Calculated properties

TiNb3Al6Pt6 [Pmm2] by r2SCAN+D3(BJ) -> theoretical energy gap 0.0 eV
Y5RuCu4, thin film exposing the (110) face, ca. 7 Å thick, outermost copper exchanged for palladium by HSE06 -> theoretical energy gap 0.0 eV
hexagonal Bi3CuGeSe7 [P63, #173] by HSE12 -> theoretical energy gap 2.1 eV
orthorhombic Mo3W5Cr [Imm2, #44] by HSE06 -> theoretical energy gap 0.0 eV
(11-20)-oriented rhombohedral TlAsTe2 surface [R3m, #160], 4.2 Å slab by HSE06 -> theoretical energy gap 1.7 eV; vs experimental value: bulk TlAsTe2 (amorphous): optical gap 0.62 eV (300 K)
(0 1 0)-oriented monoclinic SrYCuS3 surface [P21/m, #11], 7.7 Å slab by PBEsol -> theoretical energy gap 1.7 eV
monoclinic Sr3Cu4Al2 [C2/m, #12] by PBEsol -> theoretical energy gap 0.0 eV
(10-10)-oriented rhombohedral Ru2Ir2CuAl3 surface [R-3m, #166], 3.6 Å slab by HSE06 -> theoretical energy gap 0.0 eV
cubic IrRhAl2 [Fm-3m, #225] by r²SCAN -> theoretical energy gap 0.0 eV
MnFe2B [I-4], (110) surface, 11.8 Å film by HSE06 -> theoretical energy gap 0.0 eV
(1 0 1)-oriented tetragonal Mg4HfAg5 surface [P4/mmm, #123], 12.5 Å slab by BEEF-vdW -> theoretical energy gap 0.0 eV
orthorhombic BaMgS2 [Pmmn, #59] by HSE06 -> theoretical energy gap 3.2 eV